Formula & Symmetry & Theory & Cell volume per atom [Å³ per atom] \\
\hline
Ge$_5$Sn$_2$C & Cmm2 & GGA-PBEsol & 22.3 \\